Simulation summary

* NH$_{2}$/NH-terminated amorphous Si$_{3}$N$_{4}$ (4.3 NH$_{2}$/nm², 4.3 NH/nm²), reaction GeH4 → GeH3* + H* (with the H going to the surface's N, opening one of the surface's Si-N bonds), surface cell area 1.16 nm², p = 10 Pa: transition-state theory on optB88-vdW//r2SCAN+rVV10 (remark: r2SCAN+rVV10 missed its lab check on sticking probabilities; its edge-sharing tetrahedra may be unusually reactive; one patch of a glass that a learned potential made; the slab has a lower form) Arrhenius activation energy of the reaction from the adsorbed state at 250 °C 1.04 eV, decadic logarithm of the rate coefficient in s⁻¹ for reaction out of the adsorbed state at 250 °C 2.1, log10(k$_{rev}$/s⁻¹) at 250 °C 6.3, log₁₀ of the forward reaction rate per surface site (s⁻¹) at 250 °C, back reaction ignored -5.3